Simulation summary

In experiments on Ba5Os3O15Cl (P63cm), the density is 6.29 g/cm³ (apatite). With r²SCAN, we obtain for Ba5Os3O15Cl in P63cm a shear modulus μ of 24.2 GPa, a Young's modulus (Y) of 63.4 GPa, a Poisson ratio of 0.31, a mass density of 6.24 g/cc, a bulk modulus of 55.7 GPa and an A^U of 0.06.